DFT results

Q: What does G0W0 from r2SCAN (with r2SCAN's spin-orbit coupling added) give for rhombohedral RbLaSe$_2$ (R-3m)?
A: The calculated E$_g$^dir (G0W0+SOC) is 3.92 eV and the smallest vertical gap minus band gap by single-shot GW including spin-orbit effects is 0.41 eV.

Q: What does G0W0 from r2SCAN (with r2SCAN's spin-orbit coupling added) give for hexagonal KMgAs (P6$_3$/mmc)?
A: The calculated E$_g$^dir (G0W0+SOC) is 1.87 eV and the smallest vertical gap minus band gap by single-shot GW including spin-orbit effects is 0.00 eV.